First-principles data

C18H12N4 (P-1)
functional: non-SCC DFTB+LJ (tight binding)
remark: doubtful
hole mass (harmonic mean over directions): 4.689 m_e

C12O12Ru4S4 (I-43m), under 4.5 GPa pressure
functional: TASK
remark: doubtful
hole mass (harmonic mean over directions): 3.978 m_e

ilmenite-type ZnTiO3 (R-3), uniaxial strain ε = -1% along [0001]
functional: PBEsol
remark: doubtful
hole mass (harmonic mean over directions): 1.417 m_e

BeCdSnO4 (I-4)
functional: TM
remark: doubtful
hole mass (harmonic mean over directions): 2.007 m_e